Simulation summary

PBEsol gives Mg4S3Te (P3m1) a harmonic average of the effective mass of holes over crystal directions of 0.449 mₑ, a G_Hill of 15.70 GPa, a VRH Young's modulus of 42.68 GPa, an elastic tensor component C11 of 75.21 GPa and an elastic tensor component C12 of 42.53 GPa.
PBE+D3(BJ) predicts that Sn5SSe9 (P3m1) has a harmonic average of the effective mass of holes over crystal directions of 0.665 mₑ.
LDA predicts that Na2O (Pnma) (remark: doubtful) has a harmonic average of the effective mass of holes over crystal directions of 0.963 mₑ.
r2SCAN predicts that Ca2Br3Cl (Pm) (+2.4% uniaxial deformation along [001]) has a harmonic average of the effective mass of holes over crystal directions of 1.755 mₑ, a strain energy per atom of 1.074 meV/atom and a uniaxial tensile stress (negative in compression) of 0.478 GPa.
GFN1-xTB (tight binding) predicts that an ultrathin sheet of Mo2SeS3 (uniaxial strain of -0.8% parallel to the shortest primitive vector) has a harmonic average of the effective mass of holes over crystal directions of 1.401 mₑ, a strain energy per atom of 0.498 meV/atom and an in-plane uniaxial stress (+ tensile, − compressive) of -0.645 N/m.
PBE predicts that Sc2GaAlO6 (R3) (+0.75% shear strain between [0001] and [1-100]) (remark: doubtful) has a harmonic average of the effective mass of holes over crystal directions of 1.590 mₑ.
PBE gives GeSi7C8 (R3m) a harmonic average of the effective mass of holes over crystal directions of 0.617 mₑ.
r2SCAN predicts that SrLaInO4 (I4mm) has a harmonic average of the effective mass of holes over crystal directions of 0.715 mₑ.